Calculated properties

According to PBE0-D3(BJ)/SMD//B3LYP-D4, the aqueous cleavage of the Si-Si bond of Si(OH)3-SiH3 (a cluster model of silicon) by NH3 (3 further explicit waters, etchant at 1 mol/L, associative path) (remark: this method missed its lab check) has a G_rel of the product complex (25 °C, reference: infinitely separated reactants) of -45.7 kJ mol⁻¹.

According to r2SCAN-D4/SMD//B3LYP-D4, Si–N bond scission by NH₄⁺/HF₂⁻ in water for the Si(NHSiH₃)₂F-NHSiH₃ cluster model of silicon nitride (with 3 extra water molecules treated explicitly, 1 mol L⁻¹ preassembled etchant, via an associative pathway) (remark: this method missed its lab check) has a G_rel of the product complex (25 °C, reference: infinitely separated reactants) of -43.8 kJ mol⁻¹.

At the r2SCAN-D4/SMD//B3LYP-D4 level, the F⁻-facilitated Si–Si hydrolysis step in aqueous silicon etching (cluster model Si(SiH₃)(OH)₂-SiH₃) (3 additional explicit water molecules, 1 M etchant, associative mechanism) (remark: this method missed its lab check) shows a G_rel of the product complex (25 °C, reference: infinitely separated reactants) of -102.2 kJ mol⁻¹.

At the PBE0-D3(BJ)/SMD//B3LYP-D4 level, the aqueous Al(OH)₂(H₂O)-NHAl(OH)₂(H₂O) + HF₂⁻ reaction (Al–N cleavage, AlN cluster model) (extra explicit waters: 3, etchant: 1 M, path: new group binds to the metal first) (remark: this method missed its lab check; includes the metal's uptake of water; the metal may hold too few waters; forms with a further bridge, which can be much lower, were left out) shows a G_rel of the product complex (25 °C, reference: infinitely separated reactants) of -98.9 kJ mol⁻¹.

According to r2SCAN-D4/SMD//B3LYP-D4, the breaking of the Si-N bond by F⁻(aq) in silicon nitride modeled as the cluster SiF₃-NHSiH₃ (1 further explicit water, etchant at 1 mol/L, associative path) (remark: this method missed its lab check; with so few waters the separated reactants lie too high, so the etchant seems too reactive) has a G_rel of the product complex (25 °C, reference: infinitely separated reactants) of -96.1 kJ mol⁻¹.

At the LC-ωPBE-D3(BJ)/SMD//B3LYP-D4 level, the breaking of the Si-N bond by F⁻(aq) in silicon nitride modeled as the cluster Si(NH₂)₂(OH)-NH₂ (3 additional explicit water molecules, 1 M etchant, associative mechanism) (remark: this method missed its lab check) shows a G_rel of the product complex (25 °C, reference: infinitely separated reactants) of 4.2 kJ mol⁻¹.

According to ωB97M-V/C-PCM//B3LYP-D4, the breaking of the Al-O bond in [Al(OH)₃-OSi(OH)₃]⁻ (a model cluster for aluminum silicate) by H₃PO₄ in aqueous solution (extra explicit waters: 3, etchant: 1 M, path: new group binds to the metal first) (remark: this method missed its lab check; includes the metal's uptake of water; the metal may hold too few waters; forms with a further bridge, which can be much lower, were left out) has a G_rel of the product complex (25 °C, reference: infinitely separated reactants) of -23.2 kJ mol⁻¹.

According to PBE0-D3(BJ)/SMD//B3LYP-D4, the aqueous cleavage of the Si-N bond of Si(OSiH3)3-NHSiH3 (a cluster model of silicon oxynitride) by HF (3 further explicit waters, etchant at 1 mol/L, associative path) (remark: this method missed its lab check) has a G_rel of the product complex (25 °C, reference: infinitely separated reactants) of -2.7 kJ mol⁻¹.

At the ωB97M-V/C-PCM//B3LYP-D4 level, the aqueous cleavage of the Si-N bond of Si(OH)3-NHSi(CH3)3 (a cluster model of SiCN) by OH⁻ (3 further explicit waters, etchant at 1 mol/L, associative path) (remark: this method missed its lab check) shows a G_rel of the product complex (25 °C, reference: infinitely separated reactants) of -32.5 kJ mol⁻¹.

According to PBE0-D3(BJ)/SMD//B3LYP-D4, the aqueous cleavage of the Si-C bond of SiF3-CH2SiH3 (a cluster model of SiC or SiCO) by HF2⁻ (3 further explicit waters, etchant at 1 mol/L, associative path) (remark: this method missed its lab check) has a G_rel of the product complex (25 °C, reference: infinitely separated reactants) of -77.1 kJ mol⁻¹.

According to DLPNO-CCSD(T)/CBS//B3LYP-D4 plus ωB97M-V/SMD solvation, neutral aqueous hydrolysis of B(OH)₂–OB(OH)₂ (a cluster mimicking B₂O₃) at the B–O bond (3 additional explicit water molecules, pure water, associative mechanism) (remark: this method missed its lab check) has a G_rel of the product complex (25 °C, reference: infinitely separated reactants) of 1.0 kJ mol⁻¹.

According to ωB97M-V/C-PCM//B3LYP-D4, the aqueous cleavage of the Si-O bond of Si(OH)3-OAl(OH)3⁻ (a cluster model of a silicate of Al) by H3PO4 (3 additional explicit water molecules, 1 M etchant, associative mechanism) (remark: this method missed its lab check; includes the metal's uptake of water; the metal may hold too few waters; forms with a further bridge, which can be much lower, were left out) has a G_rel of the product complex (25 °C, reference: infinitely separated reactants) of -10.1 kJ mol⁻¹.